Calculated properties

* Hf-doped wurtzite Al₀.₇₅Sc₀.₂₅N with Hf on 6.25% of cation sites and charge-compensating vacancies on 2.08% of cation sites, (0001) epitaxial film, -3% biaxial strain, alloy modeled by one Al₃₂Sc₁₂Hf₃N₄₈ SQS: r2SCAN+rVV10 density 4.063 g/cm³, effective polar phonon frequency (perpendicular to c) 632 cm-1, effective polar phonon frequency (along c) 496 cm-1
* amorphous MoN, spin-restricted: PBEsol on rescaled r2SCAN cells (remark: not checked against measurements; a learned potential made the glass) density 8.08 g/cm³
* monoclinic (P21/c) Hf0.5Zr0.5O2 with Si on 6.25% of the cation sites, clamped to the polar phase's (111) plane at -2% biaxial strain, in its own lowest orientation, one quasi-random Hf15Zr15Si2O64 cell: r2SCAN+rVV10 (remark: the monoclinic phase is strongly distorted) density 7.761 g/cm³, effective polar phonon frequency 311 cm-1
* tetragonal Hf₀.₅Zr₀.₅O₂ in P42/nmc with Si at 3.12% of the cation sites and uncompensated O vacancies at 1.56% of the O sites, 0 GPa, Zr₁₆Hf₁₅SiO₆₃ quasirandom supercell, single configuration: r2SCAN+rVV10 density 8.121 g/cm³, effective polar phonon frequency 198 cm-1
* Hf₀.₅Zr₀.₅O₂ in the polar orthorhombic Pca2_1 phase, (111) epitaxial film, +2% biaxial strain, alloy modeled by one Hf₁₆Zr₁₆O₆₄ SQS: r2SCAN+rVV10 density 8.083 g/cm³, effective polar phonon frequency 287 cm-1
* tetragonal P42/nmc Hf₀.₅Zr₀.₅O₂ with Ti substituting 12.5% of the cations, lattice-matched to the polar phase's (111) plane under 0% biaxial strain, own minimum-energy orientation, cation disorder from a single Hf₁₄Zr₁₄Ti₄O₆₄ SQS: r2SCAN+rVV10 (remark: the tetragonal cell is distorted, and is tetragonal only on average) density 7.761 g/cm³, effective polar phonon frequency 194 cm-1
* amorphous WSi2, melt-quenched: PBEsol (remark: not fully relaxed; a learned potential made the glass) density 8.97 g/cm³, volume change from the I4/mmm crystal with as many atoms (uncertain by 0.5 points or more) 11 %
* t-phase Hf₀.₅Zr₀.₅O₂ (P42/nmc) with 3.12% Ca (cation-site basis) and 1.56% compensating O vacancies (O-site basis), lattice-matched to the polar phase's (111) plane under -1% biaxial strain, own minimum-energy orientation, cation disorder from a single Zr₁₆Hf₁₅CaO₆₃ SQS: r2SCAN+rVV10 (remark: the tetragonal cell is distorted, and is tetragonal only on average) density 8.038 g/cm³, effective polar phonon frequency 255 cm-1
* monoclinic (P21/c) Hf0.5Zr0.5O2 with La on 6.25% of the cation sites and F on 3.12% of the anion sites, stress-free, one quasi-random Hf15Zr15La2O62F2 cell: r2SCAN+rVV10 density 7.820 g/cm³, effective polar phonon frequency 330 cm-1
* P21/c ZrO₂ with 6.25% of the cations replaced by Si, lattice-matched to the polar phase's (111) plane under +3% biaxial strain, own minimum-energy orientation, cation disorder from a single Zr₃₀Si₂O₆₄ SQS: r2SCAN+rVV10 density 5.780 g/cm³, effective polar phonon frequency 321 cm-1
* solid Cu4(C6H15SSi)4 (C6H15SSi has SMILES CC(C)(C)[Si](C)(C)[S-]), 2 formula units per primitive cell of the P1̄ molecular crystal: rev-vdW-DF2 density 1.438 g/cm³
* amorphous Ru35Al65, melt-quenched: PBEsol (remark: one sample is partly crystalline; a learned potential made the glass) density 6.06 g/cm³
* wurtzite-type Al₀.₆₇Sc₀.₃₃N with lanthanum substituted on 8.33% of the cation sites, (0001) epitaxial film, 0% biaxial strain, alloy modeled by one Al₂₈Sc₁₆La₄N₄₈ SQS: r2SCAN+rVV10 density 3.821 g/cm³, effective polar phonon frequency (perpendicular to c) 539 cm-1, effective polar phonon frequency (along c) 439 cm-1
* TiC (titanium carbide) (Fm3̄m, cubic), random substitution of carbon by oxygen, c = 12.0/100 per lattice site, or 24% relative to C sites only: PBEsol density 5.12 g/cm³, volume change from the perfect crystal with as many sites (uncertain by 0.5 points or more) -0.5 %
* P21/c monoclinic phase of HfO₂ with In dopants on 12.5% of cation sites and Ta co-dopants on 12.5%, 0 GPa, Hf₂₄In₄Ta₄O₆₄ quasirandom supercell, single configuration: r2SCAN+rVV10 density 9.863 g/cm³, effective polar phonon frequency 337 cm-1
* wurtzite-type AlN with lanthanum substituted on 25% of the cation sites, 0 GPa, Al₃₆La₁₂N₄₈ quasirandom supercell, single configuration: r2SCAN+rVV10 density 4.567 g/cm³, effective polar phonon frequency (perpendicular to c) 462 cm-1, effective polar phonon frequency (along c) 429 cm-1
* polar Pca2₁ Hf₀.₅Zr₀.₅O₂ containing La on 6.25% of cation sites together with compensating O-site vacancies on 1.56% of O sites, (111) epitaxial film, +1% biaxial strain, alloy modeled by one Hf₁₅Zr₁₅La₂O₆₃ SQS: r2SCAN+rVV10 density 8.006 g/cm³, effective polar phonon frequency 284 cm-1
* solid W(C4H6)3 (C4H6 has SMILES C=CC=C), ordered P63/m representation of a disordered molecular crystal, 2-formula-unit primitive cell, hypothetically packed as in the analogous Mo compound: rev-vdW-DF2 density 2.224 g/cm³, lattice constant a 7.256 Å, lattice constant c 11.337 Å, lowest optical phonon wavenumber at Γ 34 cm-1
* ZnCl₂ as a crystalline solid, framework structure, space group Pna21, 4 formula units per primitive cell: rev-vdW-DF2 density 3.058 g/cm³, shortest lattice constant 6.117 Å, middle lattice constant 6.420 Å, longest lattice constant 7.537 Å, lowest optical phonon wavenumber at Γ 46 cm-1
* ferroelectric Pca21-phase Hf₀.₇₅Zr₀.₂₅O₂ with uncompensated V_O (3.12% of O sites), 0 GPa, Hf₂₄Zr₈O₆₂ quasirandom supercell, single configuration: r2SCAN+rVV10 density 9.394 g/cm³, effective polar phonon frequency 314 cm-1
* polar Pca2₁ Hf₀.₅Zr₀.₅O₂ containing Ca on 9.38% of cation sites together with compensating O-site vacancies on 4.69% of O sites, 0 GPa, Zr₁₅Hf₁₄Ca₃O₆₁ quasirandom supercell, single configuration: r2SCAN+rVV10 (remark: a more distorted form of the stress-free polar phase is lower) density 7.554 g/cm³, effective polar phonon frequency 257 cm-1
* wurtzite ZnO alloyed with Na and Ga at 8.33% and 8.33% of the cation sites, respectively, 0 GPa, Zn₄₀Na₄Ga₄O₄₈ quasirandom supercell, single configuration: r2SCAN+rVV10 density 5.453 g/cm³, effective polar phonon frequency (perpendicular to c) 390 cm-1, effective polar phonon frequency (along c) 362 cm-1
* solid Cu(C15H21N2)2 (C15H21N2 has SMILES CN=C(C=C(C)[N-]CC(C)C)c1ccccc1), molecular crystal, space group C2/c, 2 formula units per primitive cell: rev-vdW-DF2 density 1.284 g/cm³, lattice constant along the unique axis 13.906 Å, lowest optical phonon wavenumber at Γ 31 cm-1
* wurtzite GaN with Sc on 50% of the cation sites, (0001) film at -2% biaxial strain, one quasi-random Ga24Sc24N48 cell: r2SCAN+rVV10 density 4.734 g/cm³, effective polar phonon frequency (perpendicular to c) 550 cm-1, effective polar phonon frequency (along c) 469 cm-1